Computed values

* MoSi$_{2}$ [#139], brittle cleavage along a (001) sheet of Sb solutes occupying Si lattice sites, C11b structure, 2.44 Sb per nm² or 1 per 4 primitive cells of the plane, charge-neutral cell, cleaved between atomic planes 1.33 Å apart, Si-terminated on both sides: RPBE on rescaled r2SCAN geometries (remark: not checked against measurements) rigid ΔW$_{sep}$ per Sb atom (doped minus pure crystal) -2.01 eV, peak cohesive stress in unrelaxed cleavage, approximated by the stress at r2SCAN's peak-stress opening 28.0 GPa, relative change in peak traction compared with the pure crystal, estimated at the r2SCAN peak opening -13.2 %